First-principles data

[rev-vdW-DF2] α-cristobalite SiO2(101) surface with 4.9 single silanol groups per nm², band of the antisymmetric C-H stretch of CH3 bonded to Si (6 modes per cell) at the reacting site after the step O-H* + SiMe3(NMe2) → O-SiMe3* + HNMe2, 1.6 nm² per periodic cell (remark: not checked against measurements; the product may have lower forms): absolute IR intensity A per cell (E-field perpendicular to the surface) = 16 km/mol